Simulation summary

planar-constrained hexagonal h-GaN with 29.2% of the cations replaced by Sc, no applied stress, one SQS realization with cell contents Ga34Sc14N48 by DFT-LDA (remark: not checked against measurements) -> relative energy with respect to the wurtzite phase 217.1 meV per formula unit
ZB GaN containing 8.33% calcium and 8.33% titanium (cation basis), no applied stress, one SQS realization with cell contents Ga40Ca4Ti4N48 by GGA-PBEsol (remark: not checked against measurements) -> relative energy with respect to the wurtzite phase 11.3 meV per formula unit
AlN in the NaCl (B1) structure with 12.5% silicon on the metal sites and compensating metal vacancies on 4.17% of them, no applied stress, one SQS realization with cell contents Al40Si6N48 by r2SCAN+rVV10 (remark: this method missed its lab check) -> relative energy with respect to the wurtzite phase 319.5 meV per formula unit
rocksalt-structured ZnO with substitutional Mg at a cation fraction of 41.7%, no applied stress, one SQS realization with cell contents Zn28Mg20O48 by r2SCAN+rVV10 (remark: this method missed its lab check) -> relative energy with respect to the wurtzite phase -19.3 meV per formula unit
rock salt AlN with La on 8.33% of the cation sites, stress-free, one quasi-random Al44La4N48 cell by DFT-LDA (remark: the same calculation in r2SCAN+rVV10 missed its lab check) -> relative energy with respect to the wurtzite phase 378.2 meV per formula unit
Mg/O co-substituted zinc-blende Al0.67Sc0.33N with cation-site Mg and anion-site O fractions of 4.17% and 4.17% respectively, no applied stress, one SQS realization with cell contents Al30Sc16Mg2N46O2 by HSE06 on r2SCAN+rVV10 geometries (remark: not checked against measurements) -> relative energy with respect to the wurtzite phase 116.5 meV per formula unit
rocksalt-structured Ga0.75Sc0.25N with substitutional In at a cation fraction of 4.17%, no applied stress, one SQS realization with cell contents Ga34Sc12In2N48 by GGA-PBEsol (remark: the same calculation in r2SCAN+rVV10 missed its lab check) -> relative energy with respect to the wurtzite phase 443.9 meV per formula unit
planar-constrained hexagonal h-Al0.67Sc0.33N with 4.17% of the cations replaced by Lu, no applied stress, one SQS realization with cell contents Al30Sc16Lu2N48 by r²SCAN (remark: not checked against measurements) -> relative energy with respect to the wurtzite phase 87.1 meV per formula unit
sphalerite-type ZnO with Sr occupying 8.33% of the cation sublattice, no applied stress, one SQS realization with cell contents Zn44Sr4O48 by GGA-PBEsol (remark: not checked against measurements) -> relative energy with respect to the wurtzite phase 18.1 meV per formula unit
planar-constrained layered hexagonal phase of ZnO with magnesium occupying entire c-axis columns at a cation fraction of 25%, no external stress, supercell composition Zn36Mg12O48 by GGA-PBEsol (remark: not checked against measurements) -> relative energy with respect to the wurtzite phase 74.5 meV per formula unit
Mg/Zr co-doped rocksalt AlN with 4.17% Mg and 4.17% Zr on the cation sites, no applied stress, one SQS realization with cell contents Al44Mg2Zr2N48 by r²SCAN (remark: the same calculation in r2SCAN+rVV10 missed its lab check) -> relative energy with respect to the wurtzite phase 314.3 meV per formula unit
rocksalt-structured ZnO with substitutional Cd at a cation fraction of 50%, no applied stress, one SQS realization with cell contents Zn24Cd24O48 by HSE06 on r2SCAN+rVV10 geometries (remark: the same calculation in r2SCAN+rVV10 missed its lab check; an electronic state is unsure) -> relative energy with respect to the wurtzite phase 164.3 meV per formula unit